| Crystal | Space group | Case | Method | Remark | Result |
|---|---|---|---|---|---|
| N$_2$H$_4$(a) → NH$_2$NH(a) + H(a) on the Ru(10$\bar{1}$1) facet | - | - | harmonic transition-state theory on RPBE//rev-vdW-DF2 | - | log10 of the forward rate constant in s⁻¹ (200 °C) 6.0; log10 of the forward rate constant in s⁻¹ (300 °C) 7.2; log10 of the forward rate constant in s⁻¹ (400 °C) 8.1; log10 of the backward rate constant in s⁻¹ (300 °C, per site at unit coverages) 0.3; log10 of the reaction probability per collision from the gas (300 °C) -2.1 |
| zinc oxide (ZnO) | - | point defect $\mathrm{P_{O}}$, charge 0, spin 1/2, about C1 symmetry, nucleus: O with 4 Zn at 1.97 to 1.98 Å, 3.22 Å from the atom with the most spin | HSE06 | - | principal ¹⁷O hyperfine value (smallest in size) -15.2 MHz; principal ¹⁷O hyperfine value (middle in size) -15.3 MHz; principal ¹⁷O hyperfine value (largest in size) -44.6 MHz; core-polarization part of the isotropic ¹⁷O hyperfine coupling 8.22 MHz |
| amorphous SiO$_2$ surface bearing 4.1 OH groups per nm² | - | reaction C2H5O* + H* → EtOH at a full inhibitor layer of ethanol (bound by EtOH + OH* → C2H5O* + H2O; 3.4 per nm²), simulation cell cross-section 1.45 nm² | HSE06-D3(BJ)//r2SCAN+rVV10 | r2SCAN+rVV10 missed its lab check on layers' densities and losses; a lower path may exist; one patch of a glass that a learned potential made; the products lie above the transition state; the slab has a lower form | activation barrier 1.62 eV |
| O vacancy near the amorphous Al$_2$O$_3$/amorphous InGaZn$_4$O$_7$ interface | - | 3-coordinated site (all Al) in a-Al$_2$O$_3$, 5.1 Å away from interface 2, E$_F$ at the top of the a-InGaZn$_4$O$_7$ valence band, μ set by molecular O$_2$ | HISS | one site in one model; a lower structure may be missing; not checked against measurements | formation energy (charge +2) -2.94 eV |
| O_N in an amorphous-ZrO$_2$ stack between TiN(001) electrodes carrying 5.2×10¹⁴ additional O per cm² | - | interface 1, electrode-side interfacial plane, coordination 5 Ti, 8.6×10^13 cm^-2 | HSE06 | one site in one model; not checked against measurements | formation energy at the electrode's Fermi level (against O2 molecules and N2 molecules) -2.54 eV |
| clean (110) surface of molybdenum | - | reaction RuCpEt(CO)2 → C9H9O2Ru* + H* (by C-H scission; RuCpEt(CO)2 = dicarbonyl(cyclopentadienyl)(ethyl)ruthenium), simulation cell cross-section 1.12 nm² | optB88-vdW//r2SCAN+rVV10 | r2SCAN+rVV10 missed its lab check on barriers | activation barrier (from the adsorbed state) 0.30 eV; transition-state energy (relative to the separated reactants) -3.39 eV |
| AlN(10-10), with one NH2 on each top Al and one H on each top N | - | reaction N-AlEt2* + H → N-AlEt* + C2H6 (ligand's removal by a hydrogen atom; following N-H* + AlEt3 → N-AlEt2* + C2H6; the grafted Al is bonded to one N and one NH2 of the surface), 0.93 nm² cell | r2SCAN+rVV10 | not checked against measurements | adsorption energy before reaction (negative if bound) -0.18 eV; reaction energy (from the separated reactants to the separated products) -1.38 eV; reaction energy (from the separated reactants to the adsorbed products, before desorption) -1.64 eV; desorption energy of the gaseous product 0.26 eV |
| a-In–Ga–Zn–O with cation ratio In:Ga:Zn = 1:4:1 | - | O atom (bonded to 3 Ga and 1 Zn at 1.88 to 2.03 Å), defect-free, melt-quenched sample 1 | r2SCAN | such values missed their lab check; a learned potential made the glass | quadrupole coupling C_Q of ¹⁷O -2.57 MHz; field-gradient asymmetry η 0.80 |
| aqueous-phase scission of the germanium–oxygen bond in Ge(OGeH$_3$)(OH)$_2$-OGeH$_3$ (a molecular model for GeO$_2$) by HCl | - | associative reaction path, 1 M etchant as a preformed complex, 3 added explicit waters | LC-ωPBE-D3(BJ)/SMD//B3LYP-D4 | this method missed its lab check | Gibbs energy of the reactant complex relative to the separated reactants (25 °C) 9.0 kJ/mol; Gibbs energy of the first transition state relative to the separated reactants (Ge-Cl forms and H transfer, 25 °C) 20.6 kJ/mol; Gibbs energy of the intermediate relative to the separated reactants (adduct, 25 °C) 16.1 kJ/mol; Gibbs energy of the second transition state relative to the separated reactants (Ge-O breaks, 25 °C) 24.8 kJ/mol; Gibbs energy of the product complex relative to the separated reactants (25 °C) 11.9 kJ/mol |
| freestanding (100)-oriented antipolar Pbca ZrO$_2$ thin film with a thickness of 6 cation layers | - | NH$_3$ adsorbed on both surfaces at 2 per 27 Å² each, indexed to lattice parameters 10.1, 5.3 and 5.1 Å | r2SCAN+rVV10 | not checked against measurements | spacing between cation layers 1 and 2 (counted from the surface, mean of both faces) 2.292 Å; spacing between cation layers 2 and 3 (counted from the surface, mean of both faces) 2.711 Å; spacing between cation layers 3 and 4 (counted from the surface, mean of both faces) 2.322 Å |
| trinickel silicide (Ni$_3$Si) | Pm$\bar{3}$m, cubic | V_Ni-V_Si divacancy | RPBE | the same calculation in r2SCAN missed its lab check on diffusion in compounds; uses lower magnetic states in which it wasn't relaxed | effective formation energy (stoichiometric crystal at 300 °C) 3.23 eV |
| indium gallium zinc oxide (ZnInGaO$_4$) | R3m, rhombohedral | point defect $\mathrm{Er_{Ga}}$, ordered supercell, charge state 0, 1E+20 defects/cc, isotropic average | HSE06 (partly with r2SCAN force constants) + T-matrix and Boltzmann transport | the same calculation in r2SCAN missed its lab check; the real, disordered material conducts heat much less well; probably a little high, from the phonon mesh | reduction of the lattice thermal conductivity at 300 K 19 %; added thermal resistivity at 300 K 9.0 m K/kW |